When the reaction O-[C5H10F3Si]* + MoCl5 → O-MoCl4* + [C5H10F3Si]Cl at a full inhibitor layer of (dimethylamino)dimethyl(3,3,3-trifluoropropyl)silane (bound by SiMe2(C2H4CF3)(NMe2) + H* → SiC5H10F3* + C2H7N; 2.1 per nm²) on non-crystalline SiO₂ with 4.1 surface OH groups per square nanometer (surface cell area 1.45 nm², p = 10 Pa) is calculated with transition-state theory on r2SCAN+rVV10 (remark: not checked against measurements; one patch of a glass that a learned potential made; the slab has a lower form; with estimated vibrations), the log10 of the frequency factor for reaction of the adsorbed molecule in s⁻¹ at 400 °C is 12.2 and the lg(k/s⁻¹) for the reaction starting from the adsorbed state, 400 °C is -4.4.